At the DFT-PBEsol level, a B<sub>Si</sub> center (next to 4 Si) in GeSi<sub>3</sub> [P-4m2, #115] (1 in 24) shows a lattice parameter along the a axis of 3.838 Å, a c of 5.435 Å, an average distance from the dopant site to its 4 nearest neighbors of 2.058 Å and a relative change in volume per atom of -2.963 %.
According to DFT-PBE, a Ga<sub>Al</sub> center in ScIn<sub>2</sub>AlO<sub>6</sub> [R3, #146] (1 in 4) has a lattice parameter along the a axis of 5.344 Å, a c of 14.22 Å, an average distance from the dopant site to its 6 nearest neighbors of 2.033 Å and a relative change in volume per atom of 0.983 %.
At the DFT-PBE level, an Au<sub>Pt</sub> center in L11 PtPd (1 in 16) shows a lattice parameter along the a axis of 2.791 Å, a c of 13.76 Å, an average distance from the dopant site to its 12 nearest neighbors of 2.817 Å and a relative change in volume per atom of 0.484 %.
At the DFT-PBEsol level, a sheet of zirconium disulfide (ZrS<sub>2</sub>) (under -0.75% of biaxial strain in its plane) shows a lattice parameter along the a axis of 3.606 Å and an out-of-plane distance between the outermost atoms of 2.923 Å.